Computed values

HISS predicts that H_i near the a-HfO$_2$/a-InGaZn$_4$O$_7$ interface (6.4 Å into the amorphous InGaZn4O7 from interface 2, bonded to 1 O at charge +1, bonded to 1 Ga at charge -1) (remark: one site in one model; one charge is only metastable; the glass itself may hold the carrier; the same calculation in HSE06 missed its lab check) has a transition level above valence band of amorphous InGaZn4O7 (+1/-1) of 4.13 eV. HISS gives complex of one oxygen vacancy and 2 hydrogen atoms near the a-Al$_2$O$_3$/a-InGaZn$_4$O$_7$ interface (6.4 Å into the amorphous InGaZn4O7 from interface 1) (remark: one site in one model; a metastable level in HSE06; the passivant doesn't stay bonded at the defect; a nearby site is lower; a lower state of another sort isn't counted; includes a wider rearrangement of the stack; the same calculation in HSE06 missed its lab check) a transition level above valence band of amorphous InGaZn4O7 (+3/+2) of 1.70 eV.